post-reactive complex for GeCl₃CH₂CH₃ + Zn(C₂H₅)₂ → GeCl₂(CH₂CH₃)₂ + Zn(C₂H₅)Cl (ligand exchange, gas phase), S = 0 | ωB97X-D3(BJ) | ΔS with respect to the free reactants at 298 K and 1 bar: -178.2 J/(mol K) | Cl–Zn bond length for the shorter additional bond between the two reactants: 2.87 Å | bond order (Mayer) of the shorter extra chlorine–zinc bond joining the two reactants: 0.13 | chlorine–zinc interatomic distance (longer additional reactant–reactant bond): 2.89 Å | MBO(Cl–Zn) for the longer additional inter-reactant bond: 0.12 | overall charge on the first reactant's atoms by Hirshfeld (stockholder) partitioning: -0.16 e
post-reactive complex for Sn(CH₃)₄ + BH₃ → SnH(CH₃)₃ + BH₂CH₃ (ligand exchange, gas phase), S = 0 | ωB97X-D3(BJ) | ΔS with respect to the free reactants at 298 K and 1 bar: -124.6 J/(mol K) | additional inter-reactant Sn–B bond distance: 2.50 Å | bond order (Mayer) of the additional Sn···B bonding interaction between the reactants: 0.29 | additional inter-reactant Sn–H bond distance: 2.26 Å | bond order (Mayer) of the additional Sn···H bonding interaction between the reactants: 0.17 | overall charge on the first reactant's atoms by Hirshfeld (stockholder) partitioning: 0.22 e